Computed values

Crystal  Symmetry  Case  Theory  Result
CMn3Zn  #221  biaxially strained by +2.4% in the (110) plane, cell otherwise fixed  MACE-MPA-0 (machine-learned potential)  lowest optical phonon at the zone centre (negative if imaginary) 140.2 cm⁻¹
SrCa2Ga4  Immm  +2.4% biaxial strain in the (001) plane  r2SCAN+D4  density of states within about 0.2 eV of the Fermi level 0.546 states/eV per atom; energy relative to the unstrained cell 7.657 meV/atom; mean in-plane stress, positive in tension 1.808 GPa
FeGePdRh  #216  -  MS-PBEl  net moment 0.85 μB per atom
C6GeSi5  #21  -  HSE06  calculated band gap 2.33 eV
AgCuInSe4Tl  #82  -  PBEsol  calculated band gap 0.00 eV
C3FLa2LiO9  #187  -  LDA  volume 11.2 Å³ per atom
C2SiSn5  #160  -  PBEsol  volume 21.9 Å³ per atom
GeRu6Si2  #189  in the unit cell of Pd6GeSi2  r²SCAN  net moment 0.32 μB per atom
F4MoN2  #2  uniaxial strain ε = -0.8% along [100]  r2SCAN+rVV10  longest distance from F to its first shell of neighbours 2.069 Å; mean transverse strain 0.243 %
Cs2Hg3Zr2S8  P-1  -  HSE06  calculated band gap 3.07 eV
CaClO2Sb  #11  +2% biaxial strain parallel to (001)  evGW@r2SCAN  calculated smallest direct gap 6.077 eV
Hf2B3C  Imm2  -  LDA  volume 9.2 Å³ per atom
BeZnCd2S4  P-42m  -  SevenNet-0 (machine-learned potential)  elastic Debye temperature 295.9 K
C2H3AuClN  #11  -  DD-r2SCANH  calculated smallest direct gap 6.123 eV
Ta2Al3In  Fmmm  -  PBEsol  density of states within about 0.2 eV of the Fermi level 0.625 states/eV per atom; shear modulus (Hill average) 35.92 GPa; Young's modulus (Hill average) 96.07 GPa; Poisson's ratio (Hill average) 0.337; longitudinal speed of sound in a polycrystal 4.543 km/s; transverse speed of sound in a polycrystal 2.251 km/s
Mg2LaCu2  I4/mmm  -  PET-OMat-S (machine-learned potential)  volume 21.3 Å³ per atom